DFT results

At the PBEsol level, a two-dimensional HfOBr2 monolayer with the NbOI2-type lattice (optimized after seeding polar displacements) (remark: not checked against measurements; it has no polar well) shows an Ev vs. top-surface vacuum level of -6.628 eV and a CB edge position vs. top vacuum level of -4.499 eV.

According to HSE06 on r²SCAN geometries, a Zn atom (neighbours O at 1.95, 1.99 and 2.01 Å; H at 1.76 Å; nearest metal Ga at 3.00 Å; 1.76 Å from the defect) at an O vacancy holding one H (charge 0; as H on metal; the missing O was bonded to 2 Ga and 1 Zn; nearest metals Ga at 1.8 Å, Zn at 2.0 Å, Ga at 2.4 Å, Ga at 2.6 Å and Zn at 3.2 Å) in amorphous Ga-Zn-O with Ga:Zn = 2:1 (remark: a learned potential made the glass; it may ionize in a larger cell; this form is never the stable one in HSE06) has a l = 0 component of the spin population in the atom's PAW augmentation sphere of 0.015 electrons, a p contribution to the atom's net spin in its projector augmented-wave (PAW) sphere of 0.018 electrons and a d spin density integrated over the atom's PAW sphere of 0.005 electrons.

According to B3LYP-D4/C-PCM, transition state 1 of the Si(OSiH3)(OH)2-OSiH3 + HF2⁻ reaction in water (Si–O scission, cluster model of SiO2) (4 further explicit waters, etchant at 1 mol/L, associative path; at this point: Si-F forms and H transfer) has a d(Si–O) for the bond to the leaving group of 1.681 Å, an abs(ν_imag) of 144 cm-1, a r(Si–F, forming) of 2.099 Å and an angle between the forming bond and the leaving-group bond of 176 °.

According to r2SCAN, the Sc_Zr-Va_O complex in monoclinic zirconia (ground-state configuration in each charge state) (remark: not checked against measurements) has a V_rel (q = 0) of -1.3 Å³.

According to rev-vdW-DF2, the band of the Si-O stretch of OH bonded to Ga and Si (mixed with the Si-O stretch of OH bonded to Hf and Si; one mode per cell) at the reacting site after the step Ga-O-H* + HfCl4 → Ga-O-HfCl3* + HCl (earlier: GaMe3 binds at O-H and loses Me as CH4, then H2O replaces the grafted group's Me with OH, releasing CH4 (twice)) on OH-terminated α-cristobalite SiO2(101) with 4.9 single Si-OH groups per nm² (lateral cell size 1.6 nm²) (remark: not checked against measurements; the product may have lower forms) has an infrared band strength per cell for out-of-plane polarisation of 13 km/mol.

At the r²SCAN + T-matrix level, the Rh_Si defect in zinc-blende Ge0.5Si0.5 in F-43m, cubic (ordered model, charge q = 0, spin moment 1 μB) (remark: not checked against measurements; leaves out scattering by the defect's spin or reorientation; rough, as its electronic state depends on the k-points; the real, disordered material conducts heat much less well) shows a f_res,min from the phonon scattering phase shifts, sharp or broad resonance of 1.5 THz.

According to rev-vdW-DF2, an ordered monolayer of the carboxylic acid C3H6O2 (R-COOH → RCOO* + ½ H2, R = ethyl) on bare Pt(111) (remark: this kind of calculation missed its lab check) has a most stable coverage by energy per molecule (among 3.75, 4.28 and 5) of 5.00 molecules/nm².

At the r2SCAN level, (0001) cleavage with Al replacing Ru atoms at the fracture plane in ruthenium in P6_3/mmc, hexagonal (Al coverage 7.9 atoms nm⁻² or 1 per 2 primitive 1×1 cells, no net cell charge, cleavage through a 2.13 Å interlayer gap) (remark: r2SCAN probably overstates the clean faces' magnetism) shows a maximum atomic moment m_max in the large-separation limit of rigid cleavage of 0.53 Bohr magnetons.

At the HSE06 on r²SCAN geometries level, a Ga atom (bonded to 4 O; 2.82 Å from the defect) at interstitial H (charge -1; as H on metal; nearest metals Ga at 1.6 Å, In at 2.5 Å, Ga at 2.7 Å, Ga at 2.8 Å and In at 3.5 Å) in amorphous In-Ga oxide (In:Ga = 1:2) (remark: such values missed their lab check; a learned potential made the glass; usually not the lowest form at this charge; includes a lasting rearrangement of the glass) shows a nuclear quadrupole coupling constant C_Q of ⁷¹Ga of -15.2 MHz.

According to DD-r²SCAN, the N_O defect in ordered Hf0.5Zr0.5O2 in Pc, monoclinic (on the O sublattice with 2 Hf and 2 Zr neighbours, average bond length 2.19 Å, total magnetization 0 μB for q = +5 and 1 μB for q = +4, in a metastable structure at q = +5) (remark: it has rearranged away from the named sites; a lower electronic state was found; one charge is never the lowest (negative U); an unsure charge correction; a lower structure may be missing; such values missed their lab check) has a reorganization energy in charge state +5, from the optimized geometry of charge state +4 of 1.24 eV, a HR factor, q = +5, starting at the q = +4 geometry of 34, an effective mode energy in charge state +5, one-dimensional +5/+4 configuration coordinate of 31 meV, a reorganization energy in charge state +4, from the optimized geometry of charge state +5 of 1.50 eV, a HR factor, q = +4, starting at the q = +5 geometry of 38 and an effective mode energy in charge state +4, one-dimensional +5/+4 configuration coordinate of 35 meV.

According to HSE06, the Fe_Al defect in yttrium aluminum garnet (YAG) (Wyckoff position 24d, coordinated by 4 O at an average distance of 1.77 Å) has a minimum Fe–O interatomic distance in charge state -1 of 1.95 Å and a distance of the Fe atom from the lattice site, charge -1 of 0.00 Å.

At the B2GP-PLYP-D3(BJ)//ωB97X-D3(BJ) level, gaseous Rh(NMe2)2 (name: bis(dimethylamido)rhodium) (remark: not checked against measurements; a ground state's spin is unsure; this method's vertical and adiabatic electronic energies are in an impossible order, so at least one is poor) shows an adiabatic EA of 0.86 eV.